DFT results

With optB88-vdW//rev-vdW-DF2, we obtain for the reaction Ru(EtCp)(dmpd)* → Ru(dmpd)* + (EtCp)* on Ru(0001) precovered with 0.6 (EtCp) per nm² (1.59 nm² cell, dmpd: 2,4-dimethylpentadienyl) (remark: the same calculation in rev-vdW-DF2 missed its lab check on clean surfaces' barriers; any barrier to entering the layer is left out; DFT didn't follow the whole path; the saddle is mainly another motion than the bond's breaking) a transition-state energy referenced to the vapor-phase reactant of -0.19 eV.